Computed values

We ran r2SCAN on ScAuZnGa (F-43m) and found that its E_form is -0.5 eV/atom.
We ran r2SCAN on ordered BaAl₂Ge₁.₅Si₀.₅ (No. 115) and found that its DOS at EF is 0.35 per eV per atom.
When RhV₃S₆ (No. 2) is calculated with r2SCAN, the Vzz at the Rh nucleus is 1.52 ×10²¹ V/m² and the EFG asymmetry (Rh) is 0.48.
We ran r2SCAN on MgInGaS₄ (No. 74) and found that its average Bader volume of Mg is 5.6 Å³, its average Bader volume of In is 14.6 Å³, its average Bader volume of Ga is 13.2 Å³ and its average Bader volume of S is 27.6 Å³.